Computed values

compound; symmetry; system; method; result
LiSi2N3; Cmc2_1, orthorhombic; -; r2SCAN meta-GGA; lattice thermal conductivity in its best direction at 300 K by the Boltzmann equation in r2SCAN 70.38 W/(m K)
Ag2MgSiTe4; I-42m, tetragonal; -; r2SCAN meta-GGA; "lattice thermal conductivity in its best direction at 300 K by the Boltzmann equation in r2SCAN 1.32 W/(m K); mean lattice thermal conductivity with one isotope of each element at 300 K by the Boltzmann equation in r2SCAN 1.22 W/(m K); share of the heat-carrying phonons' scattering that is by four-phonon collisions at 300 K by the Boltzmann equation in r2SCAN 25.1 %; free path beyond which half of the heat is carried at 300 K by the Boltzmann equation in r2SCAN 29.9 nm; lattice thermal conductivity along a at 300 K by the Boltzmann equation in r2SCAN 1.32 W/(m K); lattice thermal conductivity along b at 300 K by the Boltzmann equation in r2SCAN 1.32 W/(m K)"
zinc-blende GeC; F-43m, cubic; -; r2SCAN meta-GGA; lattice thermal conductivity in its best direction at 300 K by the Boltzmann equation in r2SCAN 286.39 W/(m K)
NaAl5Ti2O12; Pbam, orthorhombic; -; r2SCAN meta-GGA; lattice thermal conductivity in its best direction at 300 K by the Boltzmann equation in r2SCAN 16.87 W/(m K)
ordered Mg0.5Zn0.5O; R-3m, rhombohedral; -; r2SCAN meta-GGA; "lattice thermal conductivity in its best direction at 300 K by the Boltzmann equation in r2SCAN 12.19 W/(m K); rise in the lattice thermal conductivity in r2SCAN at 300 K with one isotope of each element 2.62 %"
ZnIn2SnP4; I-42m, tetragonal; -; r2SCAN meta-GGA; lattice thermal conductivity in its best direction at 300 K by the Boltzmann equation in r2SCAN 38.65 W/(m K)
AgInSiSe4; I-4, tetragonal; -; r2SCAN+rVV10; lattice thermal conductivity in its best direction at 300 K by the Boltzmann equation in r2SCAN 2.15 W/(m K)
Ge2Te3; C2, monoclinic; temperature: 300; r2SCAN+rVV10; "lattice thermal conductivity in its best direction at 300 K by the Boltzmann equation in r2SCAN 0.66 W/(m K); mean lattice thermal conductivity with one isotope of each element at 300 K by the Boltzmann equation in r2SCAN 0.57 W/(m K); share of the heat-carrying phonons' scattering that is by four-phonon collisions at 300 K by the Boltzmann equation in r2SCAN 20.9 %; free path beyond which half of the heat is carried at 300 K by the Boltzmann equation in r2SCAN 27.5 nm; lattice thermal conductivity along a at 300 K by the Boltzmann equation in r2SCAN 0.61 W/(m K); lattice thermal conductivity along b at 300 K by the Boltzmann equation in r2SCAN 0.66 W/(m K)"
Ba3ZnO4; R-3c, rhombohedral; -; r2SCAN meta-GGA; lattice thermal conductivity in its best direction at 300 K by the Boltzmann equation in r2SCAN 1.91 W/(m K)
ordered AgAlTe1.5Se0.5; C2, monoclinic; -; r2SCAN+rVV10; lattice thermal conductivity in its best direction at 300 K by the Boltzmann equation in r2SCAN 1.23 W/(m K)
La2GeCl2; R-3m, rhombohedral; temperature: 300; r2SCAN+rVV10; "lattice thermal conductivity in its best direction at 300 K by the Boltzmann equation in r2SCAN 6.72 W/(m K); mean lattice thermal conductivity with one isotope of each element at 300 K by the Boltzmann equation in r2SCAN 4.83 W/(m K); share of the heat-carrying phonons' scattering that is by four-phonon collisions at 300 K by the Boltzmann equation in r2SCAN 7.7 %; free path beyond which half of the heat is carried at 300 K by the Boltzmann equation in r2SCAN 30.0 nm; lattice thermal conductivity along a at 300 K by the Boltzmann equation in r2SCAN 6.72 W/(m K); lattice thermal conductivity along b at 300 K by the Boltzmann equation in r2SCAN 6.72 W/(m K)"
Al4SiO8; C2/m; -; r2SCAN+rVV10; lattice thermal conductivity in its best direction at 300 K by the Boltzmann equation in r2SCAN 42.87 W/(m K)
Lu4Hf3O12; P-1; -; r2SCAN meta-GGA; lattice thermal conductivity in its best direction at 300 K by the Boltzmann equation in r2SCAN 3.76 W/(m K)
ordered ZnTe0.25Se0.75; R3m, rhombohedral; -; r2SCAN+rVV10; lattice thermal conductivity in its best direction at 300 K by the Boltzmann equation in r2SCAN 13.11 W/(m K)
ordered CuAlTe1.5S0.5; C2, monoclinic; -; r2SCAN meta-GGA; lattice thermal conductivity in its best direction at 300 K by the Boltzmann equation in r2SCAN 7.65 W/(m K)
kesterite Ag2ZnGeS4; I-4, tetragonal; -; r2SCAN+rVV10; lattice thermal conductivity in its best direction at 300 K by the Boltzmann equation in r2SCAN 0.74 W/(m K)